Computed values

Task: estimate the revPBE result for the (10-10) surface of InSn in P63/mmc (4.0 Å film).
Answer: vacuum work function 3.99 eV

Q: What does GGA-PBE give for the (10-10) face of stumpflite (PtSb) (thickness t = 3.7 Å)?
A: The vacuum work function is 5.04 eV.

Task: estimate the r²SCAN result for the intermetallic NbNiAl2(100) surface in I-4m2, #119 (thickness t = 7.6 Å) (remark: doubtful: it includes the strain energy of another functional's geometry).
Answer: γ_surf 1.89 J/m^2

Q: What does GGA-PBEsol give for hexagonal Pd2Ge?
A: The DOS near EF (about ±0.2 eV) is 0.219 states/eV per atom.

Q: What does GGA-PBEsol give for Sn3Ge3P2N6 in P-6, #174?
A: The volume is 17.4 A^3/atom.

Q: What does GGA-PBE give for the (11-20) face of ScAlO3 (scandium orthoaluminate) in R3c, #161 (thickness t = 5.1 Å)?
A: The valence band maximum below the vacuum level is 6.43 eV.

Q: What does SevenNet-l3i5 (machine-learned potential) give for Ca9Sn2GeO3 in P-3m1, #164?
A: The heat of formation is -1.61 eV/atom.

Task: estimate the PET-OMAD-S (machine-learned potential) result for indium aluminum sulfide (InAlS3) in Cc, #9.
Answer: heat of formation -0.79 eV/atom

Q: What does GGA-PBE give for the zinc blende boron antimonide(110) surface (thickness t = 3.7 Å)?
A: The average nearest-neighbour interatomic distance is 2.204 Å, the height difference between the highest and lowest nuclei in the film is 2.218 Å and the min. internuclear distance is 2.204 Å.

Q: What does r2SCAN+rVV10 give for a neutral Cd vacancy defect (Vac_Cd) in CaCdSi2O6 in C2/c, #15 (40 atoms per supercell, pure elements as reference) (remark: doubtful: it includes the strain energy of another functional's geometry)?
A: The formation energy E_f is 6.52 eV.

Task: estimate the GGA-PBEsol result for a neutral Hg vacancy defect (Vac_Hg) (site 2 of 4) in HgZnSSe in R3m, #160 (supercell of 48 atoms).
Answer: average outward relaxation of the first-neighbor shell around the defect -0.373 Å and displacement d_max of the most displaced host atom 0.441 Å

Task: estimate the r²SCAN result for a neutral N vacancy defect (Vac_N) (site 1 of 2) in Ti4CN3 in Cmmm, #65 (32 atoms per supercell, pure elements as reference).
Answer: formation energy E_f 3.15 eV

Task: estimate the PBE+D3(BJ) result for the clinopyroxene magnesium metagermanate(001) surface in C2/c, #15 (thickness t = 5.1 Å) (remark: doubtful: it includes the strain energy of another functional's geometry).
Answer: γ_surf 1.38 J/m^2

Task: estimate the PET-OMat-S (machine-learned potential) result for L10 PtPd.
Answer: volume 15.4 A^3/atom

Task: estimate the r²SCAN result for Cd at the Al position (Cd_Al) (next to 6 Al and 6 Nb) in titanium niobium aluminum carbide (TiNbAlC) in P-6m2, #187 (substituted fraction x = 1/8).
Answer: ΔE_sub 1.15 eV

Q: What does GGA-PBE give for Hf3ZrSi4Se2S2 in Cm, #8?
A: The computed ε(lowest unoccupied) − ε(highest occupied) is 0.000 eV.